DFT results

polar orthorhombic (Pca21) ZrO2 with La on 3.12% of the cation sites and Nb on 3.12% of the cation sites, unstressed, one Zr30LaNbO64 special quasi-random structure, single-domain, long axis labelled 1, positive 3 along the polarization relative to the fluorite parent phase by DFT (r2SCAN) (remark: not checked against measurements) → piezoelectric tensor component e33 -1.65 C m⁻², piezoelectric tensor component e31 -2.34 C m⁻², piezoelectric tensor component e32 -1.96 C m⁻², piezoelectric tensor component e15 -0.34 C m⁻², piezoelectric tensor component e24 0.79 C m⁻²
CO adsorbed on Ru(0001) precovered with 7.9 O per nm², 1.02 nm² cell by r2SCAN+rVV10//rev-vdW-DF2 (remark: the same calculation in rev-vdW-DF2 missed its lab check on clean surfaces) → energy of adsorption (negative = exothermic) -1.84 eV, ΔE_ads relative to the clean surface (positive = weaker adsorption) 0.38 eV
electron-induced dipolar dissociation of gaseous FeH2 into H⁻ and FeH⁺ by r2SCAN-D4//ωB97X-D3(BJ) (remark: not checked against measurements) → Eth (thermochemical, 0 K) 9.65 eV
an isolated pair of neutral Al and Cl atoms, lowest electronic state found by scalar-relativistic r2SCAN → ε_HOMO(R = 0.4 Å) -7.23 eV, ε_HOMO(R = 0.45 Å) -5.44 eV, ε_HOMO(R = 0.5 Å) -4.91 eV, ε_HOMO(R = 0.6 Å) -3.42 eV, ε_HOMO(R = 0.7 Å) -4.05 eV, ε_HOMO(R = 0.8 Å) -3.72 eV
[Ru(C7H6N2)(OH)(H2O)4]2+ cation in aqueous media, octahedral, doublet, ligand bound by 1 ring N, protonated at ring N; ligand, in any protonation state: benzimidazole by ωB97M-V/SMD//B3LYP-D4 with no outer waters → highest occupied orbital eigenvalue εH -8.992 eV, lowest unoccupied molecular orbital (LUMO) energy (state may be diffuse) -0.855 eV, gas-to-solution transfer energy (continuum solvent model) -856.3 kJ/mol, dipole moment (origin at the center of mass) 9.04 D
copper (Cu) in Fm-3m, #225, midpoint of the 1/6[11-2](111) slip path, short supercell by DFT (r2SCAN) (remark: not checked against measurements) → generalized stacking-fault energy, γ 185 mJ/m²
beta-carborundum, lead replacing silicon, charge state q = 0 by r2SCAN + T-matrix and Boltzmann transport (remark: this method missed its lab check) → threshold defect concentration (10% decrease in lattice thermal conductivity κ_lat, 300 K) 1.7e+18 per cm³, threshold defect concentration (50% decrease in lattice thermal conductivity κ_lat, 300 K) 4.1e+19 per cm³
gas-phase reaction Rh(allyl)(C2H4)2 + NH3 → Rh(NH2)(C2H4)2 + propene by PBE0-D3(BJ) (remark: not checked against measurements; the saddle lies below the separated products; the barrier from the reactants' complex may be much higher) → one-step activation enthalpy at 298 K relative to the separated reactants 75.4 kJ/mol, ΔS_act at 298 K, 1 bar (one step, reactants at infinite separation) -157 J/(mol K)
clean (110) surface of tungsten, MoOCl4 adsorbed on a full inhibitor layer of aniline (bound by aniline → C6H6N* + ½ H2; 2.0 per nm²), 1.48 nm² supercell, gas pressure 10 Pa by transition-state theory on r2SCAN+rVV10 (remark: not checked against measurements; with estimated vibrations) → log10(θ) at adsorption-desorption equilibrium for the intact molecule, 400 °C, reactions ignored 0.0
reaction of OH⁻(aq) with the low-k SiOCH model cluster Si(CH3)3-OSiH3 that cleaves the Si–O bond, plus 3 explicit H2O, etchant conc. 1 M, proceeding associatively by ωB97M-V/SMD//B3LYP-D4 (remark: this method missed its lab check) → reactant complex (RC) electronic energy relative to infinitely separated reactants -25.1 kJ/mol, electronic energy of the first saddle point (Si–O bond formation) measured from the separated reactants 3.5 kJ/mol, electronic energy of the adduct intermediate relative to the separated reactants -13.1 kJ/mol, ΔE(TS2, Si–O cleavage) relative to separated reactants -8.5 kJ/mol, electronic energy of the product complex relative to the isolated reactants -62.6 kJ/mol
the gas-phase ion-pair formation e⁻ + CoO2 → CoO⁺ + O⁻ + e⁻ by r2SCAN-D4//ωB97X-D3(BJ) (remark: not checked against measurements; a ground state's spin is unsure) → Eth (thermochemical, 0 K) 11.03 eV
amorphous Ga-Zn-O with Ga:Zn = 5:1, O atom (bonded to 3 Ga; 2.91 Å from the defect) at an O vacancy (charge 0; the missing O was bonded to 2 Ga and 1 Zn; nearest metals Ga at 1.6 Å, Ga at 1.8 Å, Zn at 2.5 Å, Ga at 3.0 Å and Ga at 3.3 Å) by HSE06 on r2SCAN geometries (remark: such values missed their lab check; a learned potential made the glass) → ¹⁷O QCC (C_Q) 5.30 MHz